{"compound": "gaseous Mo(CH3N(CH3)NH)Cl3", "method": "ωB97X-D3(BJ)", "dipole moment [D]": 7.32}
{"compound": "clean (0001) facet of Ru", "system": "reaction Ru(tmm)(CO)3 → Ru(tmm)(CO)3* (between the inhibitors; Ru(tmm)(CO)3 = tricarbonyl(trimethylenemethane)ruthenium) at a full inhibitor layer of isopropanol (bound by iPrOH → C3H7O* + ½ H2; 3.8 per nm²), in-plane cell area 1.57 nm²", "method": "r²SCAN+rVV10", "remark": "not checked against measurements; other bonds change too", "reaction energy (from the separated reactants to the adsorbed products) [eV]": -2.31}